Simulation summary

Bi2Mg4O9 in P-3c1 was studied in r2SCAN meta-GGA, where its mean Bader charge on bismuth atoms equals 2.54 e, its mean Bader charge on magnesium atoms equals 1.76 e and its mean Bader charge on oxygen atoms equals -1.35 e.